Calculated properties

[MS1] trigonal GaSnSb (P-3m1, no. 164): volume = 31.3 Å³ per atom
[BEEF-vdW] orthorhombic RuTiCN (Amm2, no. 38): volume = 10.1 Å³ per atom
[r2SCAN+rVV10] rhombohedral ZnIn4P4S (R3m, no. 160): volume = 24.4 Å³ per atom
[HISS+SOC] orthorhombic In5P4Sb (Imm2, no. 44), biaxially strained by -1.2% in the (100) plane: volume = 26.3 Å³ per atom